Calculated properties

compound & case & functional & remark & result \\
\hline
interstitial F at the (113) twin boundary in C54 TiSi2 & one solute atom per 0.72 nm², with a the shortest axis and c the longest & PBEsol & not checked against measurements; the fracture surfaces are metastable & change in Griffith work of interfacial separation per solute atom (Rice-Wang, negative if embrittling), solute at the energetically preferred site on either fracture surface -3.27 eV \\
bare TiN(100) versus amorphous SiO2 with 4.1 OH per nm² & initial uptake of MoCl5 after the inhibitor thiophene (100 Pa; a layer with a one-molecule gap in each cell wherever it stays), precursor at 10 Pa & transition-state theory on rev-vdW-DF2//r²SCAN+rVV10 (no better than guessing on published processes) & this method missed its lab check on sticking probabilities; first steps on ideal surfaces, not a film's selectivity; one patch of a glass that a learned potential made; the slab has a lower form; this approach missed its lab check on selectivity; uptake on SiO2 may be too low; uptake on TiN(100) is rough & log10 of the uptake rate on TiN(100) over that on SiO$_2$ at 250 °C 2.0; log10 of the uptake rate on TiN(100) over that on SiO$_2$ at 400 °C 2.5; log10 of the uptake rate on TiN(100) over that on SiO$_2$ at 550 °C 2.8 \\
surface-bound MoBr$_4$ on (001)-oriented, Mo/N-terminated beta-phase Mo$_2$N & - & optB88-vdW//rev-vdW-DF2 & the same calculation in rev-vdW-DF2 missed its lab check on binding energies & harmonic Gibbs free energy of adsorption at 10 Pa and 200 °C -4.68 eV; harmonic Gibbs free energy of adsorption at 10 Pa and 300 °C -4.38 eV; harmonic Gibbs free energy of adsorption at 10 Pa and 400 °C -4.08 eV \\
atomic O adsorbed on Rh(111) & - & rev-vdW-DF2 & - & q$_{Bader}$(ads) -0.74 e; work function change upon adsorption at one adsorbate per 1.01 nm² 0.12 eV; highest adsorbate normal-mode frequency (harmonic approximation) 482 cm-1 \\
amorphous Ga-Zn oxide (Ga:Zn = 2:1) & O atom (bonded to 2 Ga and 1 Zn; 1.91 Å from the defect) at interstitial H (charge -1; as a hydroxyl; nearest metals Ga at 2.5 Å, Ga at 2.5 Å, Zn at 2.9 Å, Ga at 3.0 Å and Ga at 3.2 Å) & LAK on r²SCAN geometries & such values missed their lab check; a learned potential made the glass; metals trap two of the electrons, and in HSE06 such forms are almost never as stable as charge +1; includes a lasting rearrangement of the glass & ¹⁷O C_Q 3.60 MHz \\
elementary step HCO* + * → CH* + O* on NbSi$_2$(10$\bar{1}$2) with Si termination & - & harmonic transition-state theory on RPBE//rev-vdW-DF2 & the surface itself rearranges & log10 of the backward rate constant in site⁻¹ s⁻¹ at 300 °C and unit coverages -5.5 \\
ZrF$_4$ (β polymorph), (100) surface & reaction Zr(OCH3)* + F* + CH3OH(g) → Zr(OCH3)2* + HF(g) at a top Zr atom (originally bonded to 6 F), A = 1.54 nm² per surface cell & RPBE//r²SCAN+rVV10 & not checked against measurements; a state may be metastable & reaction energy of the ligand's uptake 0.57 eV \\
a-HfO$_2$ with an OH site density of 6.7 sites/nm² & reaction [C2F3O2]* + HfCl4 → Cl* + [C2F3O2]HfCl3* at a full inhibitor layer of CF3COOH (bound by CF3COOH + OH* → C2O2F3* + H2O; 4.2 per nm²), less one molecule per cell,, A = 1.19 nm², P = 10 Pa & transition-state theory on optB88-vdW//r²SCAN+rVV10 & not checked against measurements; an unconfirmed saddle; one patch of a glass that a learned potential made; with estimated vibrations & log10 of the rate constant from the adsorbed state in s⁻¹ at 250 °C 5.8 \\